chromium molybdenum oxide CrMoO6, sheet, biaxially strained in plane by +0.5% by DFT (LDA) => electron effective mass 0.89 m_e
strontium zirconium manganese oxide Sr2ZrMnO6 (space group P4/mmm) by CHGNet 0.3.0 (machine-learned potential) => lowest optical phonon at the zone centre (negative if imaginary) 21.72 cm⁻¹
BAlSbAs (space group Cm) by DFT-r2SCAN (remark: doubtful: it includes the strain energy of another functional's geometry) => formation energy 0.07 eV/atom
Ca3Ag3PAs2 (space group P-6) by PET-OMat-S (machine-learned potential) => formation energy -0.77 eV/atom